[r2SCAN+rVV10] Ru(0001) (clean surface), surface Ru atom (bonded to 9 Ru, and to O and Ru of the adsorbate; 0.1 Å above the adsorbate-free surface's top heavy atom) beside the adsorbed product of the step RuO4 → RuO3* + O*, areal coverage of 0.99 per square nanometer (remark: the product may have lower forms): min. Ru-Ru bond distance = 2.61 Å, longest Ru–Ru bond length = 2.84 Å, surface–adsorbate Ru–O bond length = 1.98 Å, ruthenium–ruthenium bond length to the adsorbed species = 2.54 Å